Computed values

Compound & Symmetry & Method & Energy of formation [eV per atom] \\
\hline
Ge3Si3N8 & P-6, #174 & rev-vdW-DF2 & -0.60 \\
Al2CTe & R3m, #160 & SevenNet-0 (machine-learned potential) & -0.01 \\